Computed values

PBEsol gives rhombohedral CaPbTe2 (R-3m) a hole effective mass m_h* harmonically averaged over directions of 0.249 m_0, a Voigt–Reuss–Hill shear modulus of 23.86 GPa, a modulus of elasticity (Hill average) of 60.26 GPa, an elastic stiffness coefficient c11 of 71.01 GPa and an elastic stiffness coefficient c12 of 21.30 GPa.